DFT results

PBE gives Co4HfZrSi4 (Cmmm) (-1.5% [010] uniaxial strain) an electronic DOS in a window of about ±0.2 eV centered on the Fermi energy of 0.578 states/eV per atom, an E(ε) − E(0) of 2.589 meV per atom and a uniaxial tensile stress (negative in compression) of -3.788 GPa.

HSE06@PBE predicts that a freestanding sheet of MoTe2 has an EA of 3.28 eV.

PBEsol predicts that chalcopyrite AgInS2 (I-42d) (under biaxial strain of -2% in the (110) plane) has an E(ε) − E(0) of 5.165 meV per atom and an average in-plane stress (tensile positive) of -1.724 GPa.

rev-vdW-DF2 gives MgCdPb2O4 (P4mm) (at 4 GPa) a lattice parameter along the a axis of 4.089 Å, a c of 7.501 Å, a density ρ of 8.142 g/cm3, a mean distance to the closest neighbouring atom of 2.183 Å, a min. Cd–1NN distance of 2.172 Å and a maximum first-shell bond length around cadmium of 2.172 Å.